Within r²SCAN+rVV10, tetragonal gallium orthoniobate (I-4) is found to have an electric field gradient (EFG) V_zz at gallium nuclei of -0.019 ×10²¹ V/m², a quadrupole asymmetry parameter for gallium of 0.00, an unsigned quadrupole coupling constant (QCC) of Ga of 0.080 MHz, a highest zero-field quadrupole resonance frequency of the Ga nuclei of 0.040 MHz, an electric field gradient (EFG) V_zz at niobium nuclei of -0.52 ×10²¹ V/m² and a quadrupole asymmetry parameter for niobium of 0.00. monoclinic C6H4O2NI (P21) was studied in r²SCAN+rVV10, where its unsigned quadrupole coupling constant (QCC) of I equals 1811 MHz and its highest zero-field quadrupole resonance frequency of the I nuclei equals 543 MHz. triclinic C19H11N3 (P-1) was studied in r²SCAN+rVV10, where its n-type DOS effective mass equals 12 m0, its conduction band effective density of states N_c at 300 K equals 1e+21 cm^-3, its CB1–CB2 separation equals 0.00 eV, its hole effective mass equals 4.7 m0, its density of states effective mass of holes equals 6.5 m0 and its effective valence band density of states (300 K) equals 4.2e+20 cm^-3. tetragonal CuIrSr2C (P4/mmm) was studied in r²SCAN, where its d_NN(Ir–C) equals 1.92 Å, its d_NN(Sr–C) equals 2.73 Å and its d_NN(Sr–Cu) equals 3.34 Å. Within r²SCAN, tetragonal Ir3Mn (I4/mmm) is found to have an average Mn Bader charge of 1.01 e and an average Ir Bader charge of -0.34 e. tetragonal Sr2TeF2 (I4/mmm) was studied in HSE, where its calculated energy band gap equals 3.1 eV. Within r²SCAN, tetragonal Sr2Zn4Ge3Bi (P-4m2) (remark: metallic, and in good metals electrons carry most of the heat) is found to have a K/μ of 2.35, a longitudinal acoustic velocity of 3.78 km/s, a shear-wave speed c_s of 1.97 km/s, a mean sound velocity v_m of 2.21 km/s, a θ_Debye of 234 K and an amorphous limit of the lattice thermal conductivity of 0.55 W/m·K. Within r²SCAN+rVV10, triclinic PuRbGe2Br8 (P-1) is found to have a magnetization M of 0.4 Bohr magnetons per atom. Y6Au5Ga (Immm) was studied in r²SCAN, where its L* equals 72, its CIE a* equals 1, its b* value equals 5 and its chroma C* equals 5. Within r²SCAN, orthorhombic CdNaP (Pnma) is found to have a 44 component of the elastic stiffness tensor in Voigt notation of 29.7 GPa, a 55 component of the elastic stiffness tensor in Voigt notation of 29.4 GPa and a 66 component of the elastic stiffness tensor in Voigt notation of 17.5 GPa. AuInAs2 (P2/m) was studied in r²SCAN, where its average Bader volume of Au equals 23.2 Å3, its average Bader volume of In equals 22.0 Å3 and its average Bader volume of As equals 22.2 Å3. rhombohedral Sn2HgI4 (R-3m) was studied in r²SCAN+rVV10, where its n-type DOS effective mass equals 0.37 m0, its conduction band effective density of states N_c at 300 K equals 5.7e+18 cm^-3, its CB1–CB2 separation equals 0.08 eV, its hole effective mass equals 0.66 m0, its density of states effective mass of holes equals 0.65 m0 and its effective valence band density of states (300 K) equals 1.3e+19 cm^-3. Within r²SCAN, tetragonal SnGa5Ti4 (P4/m) is found to have an imaginary part of the dielectric constant due to interband transitions at 0.5 eV of 83, an imaginary part of the dielectric constant due to interband transitions at 0.75 eV of 38, an imaginary part of the dielectric constant due to interband transitions at 1 eV of 27, an imaginary part of the dielectric constant due to interband transitions at 1.25 eV of 29, an imaginary part of the dielectric constant due to interband transitions at 1.5 eV of 25 and an imaginary part of the dielectric constant due to interband transitions at 2 eV of 18. Within r²SCAN, orthorhombic GaFe5Hf6 (Immm) is found to have a N_5d(E_F) of Hf in states/(eV·Hf atom) of 0.38, a N_3d(E_F) of Fe in states/(eV·Fe atom) of 0.36, a N_4s(E_F) of Ga in states/(eV·Ga atom) of 0.016 and a N_4p(E_F) of Ga in states/(eV·Ga atom) of 0.38. Within r²SCAN, tetragonal Al4Pd3MgSr2 (P-4m2) is found to have a real part of the dielectric function at 633 nm of -13 and an optical dielectric constant (imaginary part, 633 nm) of 8.2. Within r²SCAN+rVV10, monoclinic PaLa2Rb2S6 (C2/m) is found to have a magnitude of m_s(Pa) with SOC of 0.81 μ_B and a net spin moment with SOC of 0.93 μB per formula unit. Within r²SCAN+rVV10, orthorhombic AlKP2S6 (Fdd2) is found to have an electron m* (∥ c) of 0.41 m0, a m_e* along a of 1.1 m0 and an electron effective mass along b of 1.4 m0. tetragonal AuPd2Ca5 (I4/mcm) was studied in r²SCAN, where its average Ca Bader charge equals 1.27 e, its average Pd Bader charge equals -1.88 e and its average Au Bader charge equals -2.49 e. tetragonal Pd2LaAs2 (P4/nmm) was studied in r²SCAN, where its 11 component of the elastic stiffness tensor in Voigt notation equals 166 GPa, its 12 component of the elastic stiffness tensor in Voigt notation equals 84.3 GPa, its 13 component of the elastic stiffness tensor in Voigt notation equals 96.3 GPa, its 33 component of the elastic stiffness tensor in Voigt notation equals 173 GPa, its 44 component of the elastic stiffness tensor in Voigt notation equals 45.8 GPa and its 66 component of the elastic stiffness tensor in Voigt notation equals 29.0 GPa. Within r²SCAN, orthorhombic NbLa2BaN4 (Cmcm) is found to have an average Ba Bader charge of 1.32 e, an average La Bader charge of 1.73 e, an average Nb Bader charge of 2.07 e and an average N Bader charge of -1.71 e. monoclinic ZrTeS (C2/m) was studied in r²SCAN+rVV10, where its volume per atom equals 27 Å³/atom. Within r²SCAN+rVV10, orthorhombic TeOF2 (Pca21) is found to have an average Te Bader charge of 2.62 e, an average O Bader charge of -1.23 e and an average F Bader charge of -0.69 e. Zr4GaGe (P4/mcc) was studied in r²SCAN, where its shear modulus equals 78.4 GPa, its Young modulus equals 193 GPa, its transverse contraction ratio equals 0.23, its crystallographic density D_x equals 6.95 g/cm3, its inverse volume compressibility equals 118 GPa and its Ranganathan–Ostoja-Starzewski anisotropy index equals 0.20. monoclinic ferrous disulfide (C2/m) was studied in r²SCAN, where its m_e* (12° from [100]) equals 0.79 m0, its electron effective mass along b equals 1.4 m0 and its conduction-band effective mass at 12° from the normal to the (001) plane equals 3.9 m0. Within r²SCAN+rVV10, YSn2Se4 (Cmcm) is found to have a small-sphere absorption in water over the 400–700 nm range of 9.0 μm²/μm³ and a small-sphere absorption in water over the 700–1350 nm range of 3.5 μm²/μm³. Within r²SCAN+rVV10 shifted to the HSE06 gap, triclinic PdBi14Br16 (P-1) is found to have a RI (long-wavelength limit) of 2.83, an electronic contribution to the dielectric constant of 8.01, a RI at 589 nm of 3.33, a long-wavelength birefringence of 0.149, a double refraction for 589 nm light of 0.496 and a direct absorption onset at α = 1 μm⁻¹ of 1.67 eV. monoclinic Sn2Cu5S7 (C2) was studied in r²SCAN, where its compression modulus equals 78 GPa. Within r²SCAN, Y3Pd3Cu2 (Cmcm) is found to have a worst-axis ρ_0λ of 33.0 ×10⁻¹⁶ Ω m². monoclinic PdY6Se3S2 (C2/m) was studied in r²SCAN, where its electric field gradient (EFG) V_zz at sulfur nuclei equals -0.45 ×10²¹ V/m², its quadrupole asymmetry parameter for sulfur equals 0.78, its unsigned quadrupole coupling constant (QCC) of S equals 0.747 MHz and its highest zero-field quadrupole resonance frequency of the S nuclei equals 0.410 MHz. Within r²SCAN+rVV10, monoclinic InLa6Se5 (C2/m) is found to have an imaginary part of the dielectric constant due to interband transitions at 3 eV of 3.7 and an imaginary part of the dielectric constant due to interband transitions at 5 eV of 6.4. Within r²SCAN, monoclinic Al3Cr4Ti2C3 (C2/c) is found to have a worst-axis ρ_0λ of 77.9 ×10⁻¹⁶ Ω m². Within r²SCAN+U, tetragonal Mn2Ba3O6 (I4/mmm) is found to have a N_5d(E_F) of Ba in states/(eV·Ba atom) of 0.012, a N_3d(E_F) of Mn in states/(eV·Mn atom) of 0.29 and a N_2p(E_F) of O in states/(eV·O atom) of 0.16.